Computed values

When MgLaPd₂ (P4/mmm) is calculated with DFT-r2SCAN, the calculated energy gap is 0.00 eV.
We ran DFT-HSE06 on Ba2ZnNAs (P21/m) and found that its calculated energy gap is 1.38 eV.
We ran DFT (LDA) on HfZr₂SiC₄ (P3m1) ((112̄0) plane strained biaxially by +1.5%) and found that its calculated energy gap is 0.46 eV.
We ran SCAN on TiFe2Pb (Fm-3m) and found that its calculated energy gap is 0.23 eV.